Computed values

Q: What does r²SCAN give for Ti27BN27 (R3m) (no spin)?
A: The formation energy is -1.8 eV per atom.

Q: What does r2SCAN+rVV10 give for Ho$_3$Sb$_3$Zr$_2$ (P6$_3$/mcm, #193) (remark: 4f moments left out)?
A: The net spin moment is 0.0 μ_B/atom.